{"compound": "4H-SiC", "system": "(N_C–Nᵢ) defect complex, 4H polytype, charge +1, spin 1/2, on the quasi-cubic site of C, about Cs symmetry, nucleus: Si with 4 C at 1.80 to 1.88 Å, 1.8 Å from the atom with the most spin, mean of 2 alike", "method": "r²SCAN on HSE06 geometries", "remark": "the isotropic part lacks core polarization", "isotropic ²⁹Si hyperfine coupling a [MHz]": 36.2, "axial ²⁹Si hyperfine coupling b (A∥ = a + 2b) [MHz]": 1.11}
{"compound": "diamond cubic Si", "space_group": "Fd-3m, #227", "system": "(Al_Si–Zn_Si) defect complex, charge 0, spin 1/2, about Cs symmetry, nucleus: Si with 1 Zn at 2.32 Å and 3 Si at 2.33 to 2.36 Å, 4.06 Å from the atom with the most spin", "method": "r²SCAN on HSE06 geometries", "remark": "the cell is far too small for this state; rough, as it's sensitive to the k-mesh; the isotropic part lacks core polarization", "isotropic ²⁹Si hyperfine coupling a [MHz]": 8.02, "axial ²⁹Si hyperfine coupling b (A∥ = a + 2b) [MHz]": -1.42}